Computed values

Calculations on vanadium telluride (VTe2) (P-3m1) (+2.4% shear strain between [1-100] and [0001]) with rVV10 yield a lowest optical phonon frequency at Γ (imaginary shown as negative) of 96.97 1/cm.
With DFT (PBEsol), we obtain for ordered MgS0.8Te0.2 (I-4m2) (+0.75% biaxial strain in the (001) plane) a lowest optical phonon frequency at Γ (imaginary shown as negative) of 48.84 1/cm.
Calculations on ScLiSTe (R-3m) with PET-OMat-S (machine-learned potential) yield a lowest optical phonon frequency at Γ (imaginary shown as negative) of 59.42 1/cm.
Calculations on magnesium zinc oxide (Mg2ZnO3) (Cmcm) with DFT (PBEsol) yield a lowest optical phonon frequency at Γ (imaginary shown as negative) of 138.9 1/cm, a direction-averaged lattice contribution to the thermal conductivity at 300 K of 21.51 W/m·K and a direction-averaged lattice contribution to the thermal conductivity at 300 K with every element isotopically pure of 22.05 W/m·K.
With PET-OMat-S (machine-learned potential), we obtain for LaTaN2Te (P4mm) a lowest optical phonon frequency at Γ (imaginary shown as negative) of 75.96 1/cm.
With DFT (PBEsol), we obtain for HfPd2Si2 (I4/mmm) a lowest optical phonon frequency at Γ (imaginary shown as negative) of 52.21 1/cm.
Calculations on LaLiSTe (R-3m) (+1.5% biaxial strain in the (10-10) plane, other dimensions held) with hybrid DFT (HSE06) yield a lowest optical phonon frequency at Γ (imaginary shown as negative) of 52.75 1/cm.
Calculations on intermetallic TiNiIrSn (I-4m2) (on the lattice of TiIrRhSn) with DFT (PBEsol) (remark: doubtful: differences from other cells or methods may come from unequal k-meshes, smearings or other settings) yield a lowest optical phonon frequency at Γ (imaginary shown as negative) of 122.5 1/cm.
Calculations on calcium bismuth bromide (Ca2BiBr) (R-3m) (+2% uniaxial strain along [0001], other dimensions held) with DFT (PBEsol) yield a lowest optical phonon frequency at Γ (imaginary shown as negative) of 37.10 1/cm.
Calculations on InGa2Te2Se (Cm) (-1.5% biaxial strain in the (001) plane) with r²SCAN+D3(BJ) yield a lowest optical phonon frequency at Γ (imaginary shown as negative) of 36.43 1/cm.
Calculations on lutetium cobalt germanide (LuCo2Ge2) (I4/mmm) (+3% uniaxial strain along [001], other dimensions held) with hybrid DFT (HSE06) yield a lowest optical phonon frequency at Γ (imaginary shown as negative) of 98.65 1/cm.
Calculations on hafnium niobium nitride (HfNb5N6) (P-6m2) with DFT (PBEsol) yield a lowest optical phonon frequency at Γ (imaginary shown as negative) of 78.58 1/cm, a basal-plane resistivity due to electron-phonon scattering at 300 K of 20.30 micro-ohm cm, a ρph(300 K) along c of 34.47 micro-ohm cm, an electron-phonon coupling constant λ of 0.251 and an electron MFP at 300 K of 10.95 nm.
Calculations on ordered CaGe0.5Si0.5N2 (I-4) with r²SCAN+D3(BJ) yield a lowest optical phonon frequency at Γ (imaginary shown as negative) of 154.5 1/cm, a mean electronic dielectric constant ε∞ of 4.916, a long-wavelength index of refraction (isotropic average) of 2.217 and an extraordinary minus ordinary refractive index of -0.061.
Calculations on scandium selenide (Sc2Se3) (C2/m) with hybrid DFT (HSE06) yield a lowest optical phonon frequency at Γ (imaginary shown as negative) of 62.88 1/cm.
With PET-OMat-S (machine-learned potential), we obtain for TiVMo2O6 (R3) a lowest optical phonon frequency at Γ (imaginary shown as negative) of 171.0 1/cm.
Calculations on NaVOCl4 (C2) (on the lattice of NaTaOCl4) with rVV10 yield a lowest optical phonon frequency at Γ (imaginary shown as negative) of -42.01 1/cm.
Calculations on PdSnS2 (R-3m) with DFT (PBEsol) yield a lowest optical phonon frequency at Γ (imaginary shown as negative) of 97.04 1/cm.
With DFT (r2SCAN), we obtain for CuGeF6 (P-1) (-0.5% biaxial strain in the (001) plane) a lowest optical phonon frequency at Γ (imaginary shown as negative) of 121.5 1/cm.
Calculations on intermetallic CrCo2 (P63/mmc) with DFT (r2SCAN) yield a lowest optical phonon frequency at Γ (imaginary shown as negative) of 86.92 1/cm.
With hybrid DFT (HSE06), we obtain for titanium arsenide (TiAs) (P4/nmm) a lowest optical phonon frequency at Γ (imaginary shown as negative) of 79.72 1/cm.
Calculations on rhombohedral KNbO3 (R3m) (+3% uniaxial strain along [11-20]) with DFT (PBEsol) yield a lowest optical phonon frequency at Γ (imaginary shown as negative) of 127.3 1/cm, a direction-averaged lattice contribution to the thermal conductivity at 300 K of 7.859 W/m·K and a direction-averaged lattice contribution to the thermal conductivity at 300 K with every element isotopically pure of 7.897 W/m·K. In experiments on unstrained KNbO3 (orthorhombic, Amm2), the thermal conductivity is 4 W/(m K).
With PET-OMat-S (machine-learned potential), we obtain for YV2Ge2 (I4/mmm) a lowest optical phonon frequency at Γ (imaginary shown as negative) of 124.4 1/cm.
With DFT (PBEsol), we obtain for intermetallic CuIn (P63/mmc) (+3% uniaxial strain along [1-100]) a lowest optical phonon frequency at Γ (imaginary shown as negative) of 106.2 1/cm.
Calculations on MoNb2CN2 (I4/mmm) with MACE-MPA-0 (machine-learned potential) yield a lowest optical phonon frequency at Γ (imaginary shown as negative) of 101.1 1/cm.